First-principles data

PET-OMat-S (machine-learned potential) gives a 2D slab of Nb2TiSnS8 [Cm, #8] (1-layer) (remark: doubtful: it includes the strain energy of another functional's geometry) a formation energy of -0.9 eV per atom.

r2SCAN-L gives NaGeP [P6_3mc, #186] (remark: doubtful: it includes the strain energy of another functional's geometry) a formation energy of -0.4 eV per atom.

r2SCAN meta-GGA predicts that Y5LaAs6 [C2/m, #12] has a formation energy of -1.8 eV per atom.

r2SCAN-L predicts that TaTiSe4 [C2/m, #12] (remark: doubtful: it includes the strain energy of another functional's geometry) has a formation energy of -0.8 eV per atom.

DFT (PBEsol) predicts that CoAl6Si2 [P-62m] has a formation energy of -0.2 eV per atom.

DFT (PBEsol) gives Cs3BAs2 [C2/c] a formation energy of -0.4 eV per atom.

DFT (PBEsol) predicts that PtMgO3 [R3c, #161] has a formation energy of -1.5 eV per atom.

DFT (PBEsol) predicts that orthorhombic NiTiSi [Pnma, #62] has a formation energy of -0.9 eV per atom.